{"formula": "Ho11In6Si4", "sg": "I4/mmm", "xc": "r2SCAN", "minimum Ho–Si interatomic distance [Å]": 2.79, "shortest In–In distance [Å]": 2.92, "minimum Ho–In interatomic distance [Å]": 3.06}
{"formula": "orthorhombic Y2IrCuGa4", "sg": "Amm2", "xc": "r2SCAN", "minimum Cu–Ga interatomic distance [Å]": 2.55, "shortest Ga–Ga distance [Å]": 2.55, "minimum Ir–Ga interatomic distance [Å]": 2.59, "minimum Y–Cu interatomic distance [Å]": 2.91, "minimum Y–Ir interatomic distance [Å]": 2.91}